Computed values

* the reaction CCHCHCHC* → CHCHC* + CHC* on Ir(100): rev-vdW-DF2 (remark: this method missed its lab check) activation energy from the adsorbed reactant 1.18 eV
* amorphous 2:1:3 indium-gallium-zinc oxide, In atom (bonded to 5 O and 1 H; to 6 O without the defect; 1.98 Å from the defect) at an O vacancy holding one H (charge +1; as H on metal; the missing O was bonded to 3 In and 1 Zn; nearest metals In at 2.0 Å, In at 2.1 Å, Zn at 2.5 Å, In at 2.6 Å and Zn at 3.2 Å): HSE06 on r2SCAN geometries (remark: such values missed their lab check, which had only other elements; a learned potential made the glass) indium-115 quadrupolar coupling C_Q 101 MHz
* ZrSi2 (Cmcm), Ta migration by the vacancy mechanism, on Zr's site, paired with a vacancy of Zr, axes c < a < b: optB86b-vdW on r2SCAN geometries (remark: the same calculation in r2SCAN missed its lab check) Q at fixed vacancy concentration 5.00 eV
* tetragonal rutile tin(IV) oxide, Pd on the Sn site (Pd_{Sn}), net spin 0 μB at charge 0 and 1 μB at charge -1: r2SCAN (remark: one charge would lose its carrier to a band; this method missed its lab check) E(1-/0) - E_VBM 2.16 eV, E_CBM - E(1-/0) -0.38 eV